First-principles data

Crystal	Space group	Case	Theory	Remark	Result
nitrogen-on-oxygen substitutional defect in amorphous indium-gallium-zinc oxide (In:Ga:Zn molar ratio of 5:1:3)	-	nearest neighbors of the original O atom: Ga (1.92 Å), Zn (2.14 Å), In (2.26 Å), In (2.28 Å)	DD-PBE0	a learned potential made the glass; not checked against measurements, and a related check on crystals missed; a single hole may be bound too weakly; one site in one model	trap depth Ec − Et (+1/0) 0.39 eV; trap depth Ec − Et (0/-1) 1.49 eV; trap level Et − Ev (+1/0) 2.46 eV; trap level Et − Ev (0/-1) 1.36 eV
β-Ga2O3	C2/m	Co on Ga's site, charge +1, spin 1/2, on the Ga site with 6 O at a mean 2.00 Å, about Cs symmetry, nucleus: Co with 6 O at 1.84 to 1.95 Å, part of the defect and with the most spin	PBEsol on HSE06 geometries	-	atomic spin population (Voronoi partitioning) 0.689 electrons
interstitial N at the Σ5 (310)[001] symmetric tilt grain boundary in L12 Al3Sc	-	one solute atom per 1.06 nm²	DFT-PBEsol	not checked against measurements	segregation energy for the energetically preferred site, interstitial solute in bulk Al3Sc as reference (negative = stable segregation) -1.01 eV
the 180° domain wall on (11-20) in wurtzite MgS	-	the armchair inversion boundary, at -3% biaxial strain across the polar axis	HSE06 on r2SCAN+rVV10 geometries	not checked against measurements; small changes of the gap are unreliable	computed Eg (of a single domain, on the supercell's k-mesh) 4.63 eV; computed Eg (with the walls, on the supercell's k-mesh) 4.70 eV; valence band edge relative to the single-domain value -0.02 eV; CBM relative to the single-domain CBM 0.04 eV
decomposition of surface-bound CH3C(C)CC(CH2)CH2 to surface-bound CH3C(C)CC(CH)CH2 and hydrogen adatom on Ru(10-15)	-	-	harmonic transition-state theory on RPBE//rev-vdW-DF2	-	lg(k_fwd/s⁻¹) at 200 °C 7.1; lg(k_fwd/s⁻¹) at 300 °C 8.1; lg(k_fwd/s⁻¹) at 400 °C 8.9; log10 kb (s⁻¹ per site, unit coverages) at 300 °C 7.0
hydroxylated (-111) face of monoclinic-phase HfO2 bearing 2.3 terminal and 2.3 bridging OH groups per square nanometer	-	surface Hf atom (bonded to 6 O, and to N of the adsorbate; 1.8 Å below the adsorbate-free surface's top heavy atom; one of 2 alike) beside the adsorbed product of the step O-Hf(NEtMe)3* + O3 → O-Hf(NEtMe)2(NMeCHMe-OOOH)* (earlier: Hf(NEtMe)4 binds at O-H and loses NEtMe as HNEtMe), 0.76 nm⁻² coverage	r2SCAN ΔSCF on r2SCAN+rVV10 geometries	its lab check passed, but had no case like this; its calibration, in a metal, may not carry over; the product may have lower forms; less sure for a transition metal in a compound	EB(Hf 4f7/2) (adsorbate-free surface E_vac = 0, calibrated to one experimental line) 21.35 eV
hexagonal TaSi2(10-10) surface	P6_422	outer planes as cut: Ta/Si2/Si/Ta2 at depths of 0.0/0.7/1.3/2.1 Å	optB88-vdW//rev-vdW-DF2	not checked against measurements	surface energy per unit area (at mid-range chemical potentials) 2.52 J m⁻²
Cu(111) slab with a BH adsorbate layer	-	0.9 nm² surface supercell	RPBE//rev-vdW-DF2	lies above a mixture of thinner and denser layers in rev-vdW-DF2	adsorbate formation energy averaged over the layer, 4.4 nm⁻², with chemical potentials set by BH3(g) and H2(g) -0.73 eV; adsorbate formation energy averaged over the layer, 8.9 nm⁻², with chemical potentials set by BH3(g) and H2(g) -0.71 eV; adsorbate formation energy averaged over the layer, 13.3 nm⁻², with chemical potentials set by BH3(g) and H2(g) -0.65 eV
F/α-cristobalite SiO2(101) at a coverage of 4.9 nm⁻²	-	etch step (*O)3SiF + HF(g) + H2O(g) → (*O)2SiF2 + *OH + H2O(g) (HF breaking the Si-O back bond, with H2O as the proton's relay), 1.63 nm² supercell	HSE06-D3(BJ)//r2SCAN+rVV10 with a CCSD(T) cluster correction	not checked against measurements	energy of co-adsorption of both molecules prior to reaction (exothermic negative) -0.74 eV; energy of reaction for infinitely separated reactants and products 0.20 eV; ΔE (separated reactants → adsorbed products) -0.34 eV
a-InGaZnO4 obtained at a quenching rate of 270 K ps⁻¹	-	O atom (bonded to 4 Zn; 3.42 Å from the defect) at an O vacancy (charge 0; the missing O was bonded to 1 In, 1 Ga and 2 Zn; nearest metals Ga at 1.5 Å, Zn at 1.8 Å, In at 2.3 Å, Zn at 2.6 Å and Ga at 3.4 Å)	DFT-r2SCAN	not checked against measurements; a learned potential made the glass; the structure isn't a minimum in HSE06; includes a lasting rearrangement of the glass; with the core hole its sign may differ	O 1s XPS binding energy shift (initial-state approximation) referenced to the mean of all O sites in the defect-free film -0.33 eV; O 1s binding energy shift in the initial-state approximation, relative to the same atom without the defect -0.05 eV
AlN(0001), with NH2 on three in four of the top Al atoms and NH3 on the rest	-	F atom (in C4HF5; bonded to C; F-C 1.32 Å; one of 2 alike) of reacted hexafluorobutadiene (split into C4HF5 (with H from the slab, on N) and F (with no bond to the surface)), coverage 1.00 per nm²	PBEsol ΔSCF on r2SCAN+rVV10 geometries	not checked against measurements; the slab has an unscreened polarization field; other products may be lower	F 1s XPS peak shift on the binding-energy scale (zero at F bonded to C in gas-phase C4F6, with its heavy neighbor 1.31 Å away) -2.81 eV
[Ti(HCO3)(OH)3(H2O)2](aq)	-	distorted octahedral, singlet, ligand bound by 1 O, protonated at O; ligand, in any protonation state: carbonate	B3LYP-D4/C-PCM with no outer waters	-	Ti–O bond distance to the ligand 2.085 Å; minimum titanium–oxygen bond length to an OH ligand 1.805 Å; longest Ti–O(hydroxide) bond length 1.843 Å; length of the shortest Ti–OH₂ bond 2.237 Å; Ti–H2O bond length (max) 2.246 Å
cubic Ag	Fm-3m	freestanding 1.23-nm-thick (100)-oriented thin film, 6 monolayers	DFT-r2SCAN	-	Fermi-level DOS per atom 0.245 states/(eV atom)
transition state for diffusion of F into the Si-terminated C54-TiSi2(111) surface	-	axes a < b < c, the most weakly bound atom of an adsorbed layer of 4.4 F atoms/nm² (3 per cell), with the others left on the surface, between its most stable site up to 2.15 Å deep and that 2.15 to 4.3 Å deep	rev-vdW-DF2	the clean surface is partly reconstructed	lower of the two F vibrational frequencies perpendicular to the path (host atoms fixed) 269 cm-1; F local vibrational mode (LVM) frequency, higher of two normal to the migration path, host frozen 355 cm-1
amorphous In-Ga-Zn-O (In:Ga:Zn = 2:1:2)	-	Zn atom (neighbours O at 1.83, 1.85 and 1.97 Å; nearest metal Zn at 2.66 Å; 2.31 Å from the defect) at an O vacancy (charge +1; the missing O was bonded to 1 In and 3 Zn; nearest metals In at 2.2 Å, Zn at 2.2 Å, Zn at 2.3 Å, Zn at 2.5 Å and Zn at 3.7 Å)	LAK on r2SCAN geometries	a learned potential made the glass; it may ionize in a larger cell; this form is never the stable one in HSE06	atomic s spin population ρs in the PAW sphere 0.000 electrons; p-projected spin density integrated over the atomic PAW sphere 0.002 electrons; atomic d spin population ρd within the PAW radius 0.007 electrons
the gas-phase ion-pair formation e⁻ + RhOF2 → RhF2⁺ + O⁻ + e⁻	-	-	CCSD(T)//ωB97X-D3(BJ)	not checked against measurements; some of this molecule's thresholds have a large triples correction	thermochemical threshold at 0 K 12.70 eV
β-Si3N4	-	interstitial platinum, overall spin moment 1 μB when the defect charge is +1, 0 μB when it is 0	DFT-HSE06	the carrier changes its orbital on the way; one vibration describes it poorly; from an extrapolated curve; such barriers missed their lab check, and real ones can be far lower	classical thermal barrier for hole capture from the 1D configuration-coordinate model, starting charge state 0 0.16 eV
Si at the Σ11 (113)[1-10] symmetric tilt grain boundary in bcc Mo	-	one solute atom per 0.99 nm²	DFT-r2SCAN	only its sign was checked against measurements	Rice-Wang change in cleavage work per impurity atom (negative when embrittling), impurity at its minimum-energy site on either cleaved surface -0.28 eV; W_sep(segregated) − W_sep(clean), solute at the lowest-energy site on either fracture surface -0.05 J m⁻²
electron-impact cracking of CoCl2(AsH3) gas to CoCl(AsH3)⁺ + Cl + 2e⁻	-	-	r2SCAN-D4//ωB97X-D3(BJ)	not checked against measurements	thermochemical threshold at 0 K 11.30 eV
NiCl2(10-14) facet	-	reaction Ni(en)* + 2 Cl* → Ni vacancy + NiCl2(en)(g) (en = ethylenediamine) at a top Ni atom (originally bonded to 5 Cl), surface unit cell of 1.44 nm²	RPBE//r2SCAN+rVV10	not checked against measurements	etch product desorption energy 0.94 eV
the transition state of the gas-phase abstraction Ru(CH2CHCHCH2)(PhEt) + H → Ru(cyclo[C(CH2CH2)CHCHCHCHCH])(CH2CHCHCH2) + H2	-	doublet path; PhEt: ethylbenzene	ωB97X-D3(BJ)	-	length of the C-H bond being cleaved 1.39 Å; MBO of the breaking C–H bond 0.44; hydrogen–hydrogen separation in the developing bond 0.93 Å; forming-bond H-H bond order (Mayer) 0.55
zinc-blende-type GaN alloyed with Ca and Hf at cation fractions of 25% and 25%, respectively	-	fully relaxed, single Ga24Ca12Hf12N48 SQS	DFT (LDA)	not checked against measurements	energy relative to the wurtzite-type (B4) structure 100.8 meV per formula unit
cubic BN	F-43m	As_B at the ISF on the (111) plane, defect charge of 0	HSE06 on r2SCAN geometries	not checked against measurements; a lower structure may be missing	E_seg at the site nearest the fault plane, negative for binding -0.217 eV
amorphous In-Ga-Zn oxide (In:Ga:Zn = 4:2:3)	-	O atom (bonded to 2 Ga and 1 Zn; 3.22 Å from the defect) at interstitial H (charge -1; as a hydroxyl; nearest metals Zn at 2.5 Å, Zn at 2.5 Å, In at 2.6 Å, In at 2.9 Å and In at 3.0 Å)	DFT-r2SCAN	such values missed their lab check; a learned potential made the glass; it may ionize in a larger cell; metals trap two of the electrons, and in HSE06 such forms are almost never as stable as charge +1	¹⁷O quadrupole coupling C_Q (eQV_zz/h) 5.76 MHz; quadrupolar asymmetry 0.51